crystal & theory & decimal logarithm of the island density per square centimetre & exposed seed area fraction after 1 ML of deposition [%] \\
\hline
Au on Pd(100) at −2% strain, at 305 K and 0.1 ML/s & PBE barriers and bonds in kinetic Monte Carlo & 12.70 & 4.60 \\